DFT results

Crystal; Space group; Functional; Remark; Energy of mixing from Ba2Y2O5 and Sr2Y2O5 in the C2/m structure [meV/atom]
monoclinic Ba1 O5 Sr1 Y2; #8; LDA; doubtful: it includes the strain energy of another functional's geometry; 8.709